First-principles data

r2SCAN meta-GGA predicts that oxygen-site nitrogen paired with oxygen-site fluorine (N_{O}–F_{O}) in monoclinic zirconia (0 charge state, on two oxygen sites, the first with 3 zirconium neighbors at 2.05–2.16 Å, the second with 4 at 2.15–2.27 Å) (remark: such values missed their lab check, which had only other elements) has an initial-state Zr 3d core-level binding-energy shift relative to the perfect crystal (single atom 1.8 Å from the defect center, lower value of the 2 inequivalent sites at that distance) of -0.17 eV, an initial-state ΔE_B(Zr 3d) w.r.t. perfect crystal (one atom at r = 1.8 Å from defect center, higher-valued of 2 site types at this r) of -0.04 eV, a defect-induced change in the 3d binding energy of one zirconium atom 2.8 Å from the center of the defect (initial-state model, relative to the perfect crystal) of -0.16 eV, a defect-induced change in the 3d binding energy of one zirconium atom 3.1 Å from the center of the defect (initial-state model, relative to the perfect crystal) of -0.22 eV and a defect-induced change in the 3d binding energy of one zirconium atom 3.3 Å from the center of the defect (initial-state model, relative to the perfect crystal) of 0.14 eV.